{"compound": "cubic Ti4O", "space_group": "#221", "method": "LDA+U", "computed electronic band gap [eV]": 0.0}
{"compound": "CdZn2HgSTe3", "space_group": "Amm2", "method": "rSCAN", "remark": "doubtful: it includes the strain energy of another functional's geometry", "energy relative to the composition-weighted average of CdHg3STe3 and CdZn3STe3 in their Amm2 forms [meV per atom]": 13.13}